Calculated properties

At the LDA level, the (010) ordered Ba0.2Sr0.8O surface (space group C2/m, no. 12) (5.5 Å thick film) (remark: doubtful: it includes the strain energy of another functional's geometry) shows an E_surf of 1.62 J m-2.

According to r2SCAN+D3(BJ), the (10-10) surface of V3Mo3Si2 (space group R32) (3.9 Å film) has an E_surf of 3.30 J m-2.

At the PET-OMAD-S (machine-learned potential) level, the (11-20) surface of Hg2Zn3Te5 (space group R3m) (8.8 Å film) shows an E_surf of 0.21 J m-2.

At the r²SCAN level, the (010) TaTi2Hf3N6 surface (space group C2/m, no. 12) (9.3 Å thick film) shows an E_surf of 2.66 J m-2.